Calculated properties

clean (010) surface of β-Ga₂O₃, C atom (in C5HF6O2; bonded to 3 F and C; C-F 1.31 to 1.42 Å, C-C 1.57 Å) of reacted hexafluoroacetylacetone (enol) (split into C5HF6O2 (on Ga and O) and H (on O)), surface coverage 0.73 nm⁻² by HSE06 ΔSCF on r²SCAN+rVV10 geometries (remark: not checked against measurements; the surface is metastable, as it has a lower form; other products may be lower; less sure, as electrons probably drifted into a level that the hole pulls down) → C 1s BE shift relative to the C site in gaseous H(hfac) with bonds to 3 F and C and heavy-atom neighbors at 1.34, 1.34, 1.34 and 1.52 Å -0.87 eV
one Co atom on a perfect, vacancy-free 1H-MoTe₂ ML sheet (freestanding) by HSE06+rVV10 on r²SCAN+rVV10 geometries (remark: not checked against measurements; a trap on the path costs more to leave) → barrier to cross the sheet from its landing position 1.29 eV
In-Ga-Zn oxide (amorphous, 1:2:1 metal atomic ratio), Zn atom (bonded to 4 O; to 5 O without the defect; 2.47 Å from the defect) at an O vacancy (charge 0; the missing O was bonded to 1 In, 2 Ga and 1 Zn; nearest metals Ga at 1.6 Å, In at 1.7 Å, Ga at 2.1 Å, Zn at 2.5 Å and Zn at 3.6 Å) by r²SCAN (remark: such values missed their lab check; a learned potential made the glass) → zinc-67 quadrupolar coupling C_Q 25.1 MHz, asymmetry ηQ of the quadrupole coupling tensor 0.41
GaK (Pnma), structure optimized with r2SCAN, axes chosen so that a > c > b by r²SCAN with spin–orbit coupling → ballistic conductance per unit area across the (001) plane 0.0430 ×10¹⁵ S/m², ballistic conductance per unit area across the (100) plane 0.0380 ×10¹⁵ S/m², ballistic conductance per unit area across the (010) plane 0.265 ×10¹⁵ S/m², ballistic conductance per unit area across the (110) plane 0.242 ×10¹⁵ S/m², ballistic conductance per unit area across the (101) plane 0.0441 ×10¹⁵ S/m², ballistic conductance per unit area across the (011) plane 0.218 ×10¹⁵ S/m²
InGaZnO₄ quenched into the amorphous state at 3 K ps⁻¹, O atom (neighbours Ga at 1.87 Å (which has 4 O), Ga at 1.98 Å (5 O), In at 2.16 Å (5 O); 2.53 Å from the defect) at interstitial H (charge 0; as H on metal; nearest metals In at 2.0 Å, Ga at 2.1 Å, Ga at 2.7 Å, Ga at 2.7 Å and In at 2.8 Å) by LAK on r²SCAN geometries (remark: a learned potential made the glass; the structure isn't a minimum in HSE06; this form is never the stable one in HSE06) → Ns↑ − Ns↓ in the atom's PAW sphere 0.002 electrons, spin-up minus spin-down p occupancy of the atom's PAW sphere 0.080 electrons
the reaction SiCl2CH3* → SiClCH3* + Cl* on Si-terminated PtSi(011) (axes b < a < c) by harmonic transition-state theory on r²SCAN+rVV10//rev-vdW-DF2 (remark: the same calculation in rev-vdW-DF2 missed its lab check on barriers) → log10 of the forward rate coefficient in s⁻¹ at 200 °C 7.5, log10 of the forward rate coefficient in s⁻¹ at 300 °C 8.4, log10 of the forward rate coefficient in s⁻¹ at 400 °C 9.1, log₁₀(k_−1/s⁻¹), reverse step, per site with θ = 1 for each reacting adsorbate, T = 300 °C 6.4
NO(ads) on W(110), supercell area of 1.14 nm² by rev-vdW-DF2 (remark: at best metastable in rev-vdW-DF2) → electron work function at a surface coverage of 17.6 nm⁻² 6.82 eV, average Bader charge per adsorbate at a coverage of 17.6 nm⁻² -0.57 e
the gas-phase dissociative electron attachment e⁻ + Co(NH2)(chd) → Co(chd) + NH2⁻, chd: 1,3-cyclohexadiene by ωB97M-V//ωB97X-D3(BJ) (remark: not checked against measurements; a ground state's spin is unsure) → 0 K thermochemical threshold energy 2.94 eV
gaseous AsH2Et, name: ethylarsine by binary-encounter-Bethe (BEB) theory on Hartree-Fock orbitals with an ωB97M-V threshold (remark: not checked against measurements) → peak electron-impact TICS 10.3 Å², energy of the electron-impact ionisation cross-section maximum 66 eV
PSG with a 1:8 P:Si atomic ratio (modeled as Si₃₂P₄O₇₄), one Ar atom, at the saddle point of the bottleneck found in one amorphous cell, encircled by 9 Si, 1 P and 10 O atoms, centered 2.23 Å from the closest unperturbed network atom, Ar and O making the closest contact at 2.70 Å by r²SCAN+rVV10 (remark: the glass is a bond-switching model) → rigid-host harmonic ω_max of the guest 240 1/cm, harmonic vibrational frequency of the guest's 2nd highest mode with the glass atoms frozen 140 1/cm
the reaction B2* → 2 B* on Ru(0001) by harmonic transition-state theory on r²SCAN+rVV10//rev-vdW-DF2 (remark: the same calculation in rev-vdW-DF2 missed its lab check on barriers) → log10 of the forward rate coefficient in s⁻¹ at 200 °C 6.1, log10 of the forward rate coefficient in s⁻¹ at 300 °C 7.3, log10 of the forward rate coefficient in s⁻¹ at 400 °C 8.2, log₁₀(k_−1/s⁻¹), reverse step, per site with θ = 1 for each reacting adsorbate, T = 300 °C 7.3
reaction Ni(tmeda)Cl2* → Ni(CH3N(CH3)CH2CHN(CH3)CH3)Cl2* + H* on Al/Ni-terminated NiAl(110) precovered with 12.2 Al per nm², 1.64 nm² cell, tmeda: tetramethylethylenediamine by rev-vdW-DF2 (remark: this method missed its lab check on clean surfaces' barriers; the surface itself rearranges; only an estimate, as no saddle converged) → apparent activation energy relative to the gas-phase reactant -1.16 eV
the gas-phase reaction ZnCl2(AsH3) → ZnCl2 + AsH3 by a collision-limit estimate on ωB97M(2)//PBE0-D3(BJ) (remark: not checked against measurements) → log10 k∞ (s⁻¹), upper bound, 200 °C 11.7, log10 k∞ (s⁻¹), upper bound, 300 °C 12.3, log10 k∞ (s⁻¹), upper bound, 400 °C 12.7
gas-phase dissociative electron attachment e⁻ + Si(nBu)F2 → Si(nBu)F + F⁻ by r²SCAN-D4//ωB97X-D3(BJ) (remark: not checked against measurements) → 0 K thermochemical threshold energy 2.19 eV
β-Si₃N₄ (0001) facet functionalized with NH₂ at 6.0/nm² and NH at 6.0/nm², C atom (in C10H14IrO4; bonded to 3 H and C; one of 4 alike) of the adsorbed product of the step N-H* + Ir(acac)3 → N-Ir(acac)2* + Hacac, surface coverage 0.67 nm⁻² by r²SCAN ΔSCF on r²SCAN+rVV10 geometries (remark: its lab check passed, but had no case like this; the product may have lower forms) → C 1s XPS peak position on a binding-energy scale zeroed at the adsorbate-free surface's vacuum level and calibrated with one measured line 289.86 eV
c-Si, substitutional O impurity, charge +1, C2v symmetry, atom: the defect's O, with 2 Si as neighbours by r²SCAN → on-site IFC along the stiffest principal axis (rest of the lattice fixed) 29.4 eV/Å², intermediate principal value of the onsite force-constant tensor Φii (all other atoms clamped) 6.19 eV/Å², lowest eigenvalue of the single-atom Hessian (all other atoms frozen) 2.97 eV/Å²